Calculated properties

WC run on Ba2TiSnO6 [#123] finished: theoretical Eg = 1.88 eV